Computed values

m-hafnium dioxide, (W(Hf)–V(O)) defect complex, 3-coordinate O site, mean O–Hf bond length 2.08 Å, spin-only moments 3 μB (charge -1) and 2 μB (charge -2) by r²SCAN (remark: the spin is unsure; the host also self-traps holes; such values missed their lab check) => emission FWHM at 0 K for hole capture in charge state -2 0.47 eV
HfZrO4 (Pc), vacancy of O next to interstitial H, on the O site with 2 Hf + 1 Zr neighbours at a mean 2.11 Å, net spin 1 μB at charge +2 and 0 μB at charge +1, in a metastable form at charge +1 by DD-r2SCAN (remark: one charge is never the lowest (negative U); the pair isn't bound at some charges; such values missed their lab check) => full width at half maximum of the emission band at 0 K for electron capture at charge +2 0.45 eV
4H-carborundum, (Si(C)–Hᵢ) defect complex, quasi-cubic (k) C site, total magnetic moment 0 μB for q = +1 and 1 μB for q = 0, metastable configuration for q = 0 by DD-r2SCAN (remark: one charge is never the lowest (negative U); such values missed their lab check) => emission FWHM at 0 K for hole capture in charge state 0 0.59 eV
c-elemental silicon, Tc(Si), spin magnetic moments of 2 and 1 μB in charge states +1 and 0, respectively by DD-r2SCAN (remark: such values missed their lab check) => full width at half maximum of the emission band at 0 K for electron capture at charge +1 0.13 eV
wurtzite gallium(III) nitride (P6₃mc, No. 186), (As(N)–Nᵢ) defect complex, spin magnetic moments of 1 and 0 μB in charge states 0 and -1, respectively by DD-r2SCAN (remark: the pair isn't bound at some charges; such values missed their lab check) => emission FWHM at 0 K for hole capture in charge state -1 0.38 eV
corundum (aluminium oxide), (C(Al)–V(O)) defect complex, net magnetization 0 μB (q = +1), 1 μB (q = 0), metastable geometry for q = +1 by HISS (remark: it has rearranged away from the named sites; one charge is never the lowest (negative U); such values missed their lab check) => full width at half maximum of the emission band at 0 K for electron capture at charge +1 0.89 eV, emission FWHM at 0 K for hole capture in charge state 0 0.88 eV